Calculated properties

GaAs (100) with an YN (100) overlayer by r2SCAN+rVV10 with HSE06 band edges → VBO (YN − GaAs) -1.37 eV, CBO (YN − GaAs) -1.61 eV
Fd-3m LaRh2(111) on R-3m LiCoO2(0001) by r2SCAN+rVV10 (remark: this method failed a lab check: work of separation) → work of separation per unit area 2.17 J/m^2
rhombohedral LaAlO3 (11-20) with a CuCl (110) overlayer by r2SCAN+rVV10 with HSE06 band edges → VBO (CuCl − LaAlO3) 2.13 eV, CBO (CuCl − LaAlO3) -0.751 eV
P63/mmc Tl(10-10) on P-4m2 Si3Ge(210) [diamond structure (310)] by r2SCAN+rVV10 (remark: this method failed a lab check: work of separation) → work of separation per unit area 1.36 J/m^2
Ta2C (01-11) grown on VN (100) by r2SCAN+rVV10 → work of separation per unit area 2.95 J/m^2, shortest interfacial contact distance 2.10 Å, ΔΦ (Ta2C relative to VN) 0.720 eV
WSi [P213] by r²SCAN → magnetic moment per atom 0.00 μB/atom
Sb2S3 (100) with a MoO3 (100) overlayer by r2SCAN+rVV10 with HSE06 band edges → VBO (MoO3 − Sb2S3) -2.62 eV, CBO (MoO3 − Sb2S3) -1.20 eV
Sb2Te (0001) grown on SrMg2As2 (0001) by r2SCAN+rVV10 (remark: this method failed a lab check: work of separation) → work of separation per unit area 0.575 J/m^2
Zr5Al3C (10-11) grown on Sm2O2Se (01-11) by r2SCAN+rVV10 (remark: this method failed a lab check: work of separation) → work of separation per unit area 1.33 J/m^2
LiGa (111) grown on Li (111) by r2SCAN+rVV10 → work of separation per unit area 1.16 J/m^2, shortest interfacial contact distance 2.55 Å, ΔΦ (LiGa relative to Li) 0.0801 eV
amorphous Al0.5Sc0.5O1.09N0.27 on 4H-SiC by dielectric-dependent PBE0 (remark: a learned potential made the glass) → calculated band gap of the dielectric 5.04 eV
F-43m BeSe(100) on P-43m Cu3VSe4(100) by r2SCAN+rVV10 → shortest interfacial contact distance 2.30 Å